Computed values

With r2SCAN, we obtain for RuIrPdPt [P4mm] a field gradient Vzz (Ir) of 0.36 ×10²¹ V/m² and a field gradient's asymmetry (Ir) of 0.00.
With r2SCAN, we obtain for RhPt2Zn6 [C2/m] a field gradient Vzz (Pt) of 12.6 ×10²¹ V/m² and a field gradient's asymmetry (Pt) of 0.38.
With r2SCAN, we obtain for Ti4AuC2S [P-6m2] a field gradient Vzz (Au) of -30.1 ×10²¹ V/m², a field gradient's asymmetry (Au) of 0.00, a quadrupole coupling size (Au) of 399 MHz, a highest NQR line (Au) of 199 MHz and a field gradient Vzz (C) of 0.21 ×10²¹ V/m².
With r2SCAN, we obtain for La3Pt13B2 [P6/mmm] a field gradient Vzz (B) of -0.30 ×10²¹ V/m², a quadrupole coupling size (B) of 0.295 MHz and a highest NQR line (B) of 0.147 MHz.
Calculations on Pd2AuSe3 [P-3m1] with r2SCAN yield a field gradient Vzz (Au) of -6.65 ×10²¹ V/m², a field gradient's asymmetry (Au) of 0.00, a quadrupole coupling size (Au) of 87.9 MHz and a highest NQR line (Au) of 44.0 MHz.
Calculations on Zr6IrPd5 [Immm] with r2SCAN yield a field gradient Vzz (Ir) of 3.35 ×10²¹ V/m², a field gradient's asymmetry (Ir) of 0.31, a quadrupole coupling size (Ir) of 66.0 MHz and a highest NQR line (Ir) of 33.5 MHz.
Calculations on BaPtSn4 [Cmcm] with r2SCAN yield a field gradient Vzz (Pt) of 4.04 ×10²¹ V/m² and a field gradient's asymmetry (Pt) of 0.26.
Calculations on Pd9AuIn2 [P4/mmm] with r2SCAN yield a field gradient Vzz (Au) of 1.27 ×10²¹ V/m², a field gradient's asymmetry (Au) of 0.00, a quadrupole coupling size (Au) of 16.9 MHz and a highest NQR line (Au) of 8.43 MHz.
With r2SCAN, we obtain for Hf2Ni3AuAl2 [P3m1] a field gradient Vzz (Au) of -13.1 ×10²¹ V/m², a field gradient's asymmetry (Au) of 0.00, a quadrupole coupling size (Au) of 173 MHz and a highest NQR line (Au) of 86.5 MHz.
Calculations on CaPtGa3 [Cmcm] with r2SCAN yield a field gradient Vzz (Pt) of 10.9 ×10²¹ V/m² and a field gradient's asymmetry (Pt) of 0.27.
Calculations on CaAuCdIn [Cmc2_1] with r2SCAN yield a field gradient Vzz (Au) of 16.4 ×10²¹ V/m² and a field gradient's asymmetry (Au) of 0.09.
Calculations on SrIr2Ge2 [I4/mmm] with r2SCAN yield a field gradient Vzz (Ir) of 3.44 ×10²¹ V/m² and a field gradient's asymmetry (Ir) of 0.00.
Calculations on Mg4Pt2AgAu [R-3m] with r2SCAN yield a field gradient Vzz (Au) of -0.12 ×10²¹ V/m², a field gradient's asymmetry (Au) of 0.00, a quadrupole coupling size (Au) of 1.53 MHz and a highest NQR line (Au) of 0.764 MHz.
Calculations on CaLaRhPt [Amm2] with r2SCAN yield a field gradient Vzz (La) of -2.79 ×10²¹ V/m² and a field gradient's asymmetry (La) of 0.76.
With r2SCAN+rVV10, we obtain for Ba2MgCu2 [R-3m] a field gradient Vzz (Ba) of 1.05 ×10²¹ V/m², a quadrupole coupling size (Ba) of 5.97 MHz, a highest NQR line (Ba) of 2.98 MHz and a field gradient Vzz (Mg) of 2.76 ×10²¹ V/m².
With r2SCAN, we obtain for Ba5Pt2Au [Cmcm] a field gradient Vzz (Pt) of 4.58 ×10²¹ V/m², a field gradient's asymmetry (Pt) of 0.01, a field gradient Vzz (Au) of -0.94 ×10²¹ V/m², a field gradient's asymmetry (Au) of 0.97, a quadrupole coupling size (Au) of 12.4 MHz and a highest NQR line (Au) of 7.09 MHz.
With r2SCAN+rVV10, we obtain for stannite Cu2HgGeTe4 [I-42m] a field gradient Vzz (Hg) of 3.54 ×10²¹ V/m² and a field gradient's asymmetry (Hg) of 0.00.
With r2SCAN, we obtain for Ca3AuGa2 [Cmmm] a field gradient Vzz (Au) of 2.86 ×10²¹ V/m², a field gradient's asymmetry (Au) of 0.45, a quadrupole coupling size (Au) of 37.9 MHz and a highest NQR line (Au) of 19.6 MHz.
With r2SCAN+rVV10, we obtain for BiPtTe [P3m1] a field gradient Vzz (Pt) of 6.98 ×10²¹ V/m² and a field gradient's asymmetry (Pt) of 0.00.
With r2SCAN, we obtain for Mg8RuIr2 [Immm] a field gradient Vzz (Ir) of -16.7 ×10²¹ V/m² and a field gradient's asymmetry (Ir) of 0.38.
With r2SCAN, we obtain for Pt2Ag4Au3 [P-1] a field gradient Vzz (Pt) of -2.92 ×10²¹ V/m² and a field gradient's asymmetry (Pt) of 0.63.
With r2SCAN, we obtain for Pd6Pt2Ge [P-1] a field gradient Vzz (Pt) of -4.65 ×10²¹ V/m² and a field gradient's asymmetry (Pt) of 0.57.
Calculations on Ag2HgGeTeS3 [Cm] with r2SCAN+rVV10 yield a field gradient Vzz (Ge) of 1.32 ×10²¹ V/m², a quadrupole coupling size (Ge) of 6.24 MHz and a highest NQR line (Ge) of 1.01 MHz.
Calculations on Ir2In2Ga [Ibam] with r2SCAN yield a field gradient Vzz (Ir) of 5.49 ×10²¹ V/m², a field gradient's asymmetry (Ir) of 0.53, a quadrupole coupling size (Ir) of 108 MHz and a highest NQR line (Ir) of 56.7 MHz.
Calculations on LaY2Bi2 [P4/mbm] with r2SCAN+rVV10 yield a field gradient Vzz (Bi) of -13.7 ×10²¹ V/m², a field gradient's asymmetry (Bi) of 0.66, a quadrupole coupling size (Bi) of 139 MHz and a highest NQR line (Bi) of 22.4 MHz.
With r2SCAN+rVV10, we obtain for PdAu2Sb6 [P-31m] a field gradient Vzz (Au) of -2.56 ×10²¹ V/m² and a field gradient's asymmetry (Au) of 0.00.
With r2SCAN, we obtain for Ir2InGa2 [I4/mmm] a field gradient Vzz (Ir) of -36.0 ×10²¹ V/m², a field gradient's asymmetry (Ir) of 0.00, a quadrupole coupling size (Ir) of 710 MHz and a highest NQR line (Ir) of 355 MHz.
With r2SCAN, we obtain for Y3Au2Al7 [Cmmm] a field gradient Vzz (Au) of 2.95 ×10²¹ V/m², a field gradient's asymmetry (Au) of 0.67, a quadrupole coupling size (Au) of 39.0 MHz and a highest NQR line (Au) of 20.9 MHz.
Calculations on Y6BeBr10 [P-1] with r2SCAN+rVV10 yield a field gradient Vzz (Be) of -0.05 ×10²¹ V/m², a field gradient's asymmetry (Be) of 0.50, a quadrupole coupling size (Be) of 0.070 MHz and a highest NQR line (Be) of 0.036 MHz.
With r2SCAN, we obtain for Ta4Nb4Au [I4/mmm] a field gradient Vzz (Ta) of -2.11 ×10²¹ V/m², a field gradient's asymmetry (Ta) of 0.41, a quadrupole coupling size (Ta) of 161 MHz and a highest NQR line (Ta) of 34.0 MHz.
With r2SCAN, we obtain for Ca5IrAu2 [Pbam] a field gradient Vzz (Ir) of -14.7 ×10²¹ V/m², a field gradient's asymmetry (Ir) of 0.26, a quadrupole coupling size (Ir) of 290 MHz, a highest NQR line (Ir) of 146 MHz, a field gradient Vzz (Au) of 6.10 ×10²¹ V/m² and a field gradient's asymmetry (Au) of 0.77.
With r2SCAN, we obtain for AgMgIrF6 [P-31c] a field gradient Vzz (Ir) of -3.60 ×10²¹ V/m², a field gradient's asymmetry (Ir) of 0.00, a quadrupole coupling size (Ir) of 71.1 MHz and a highest NQR line (Ir) of 35.5 MHz.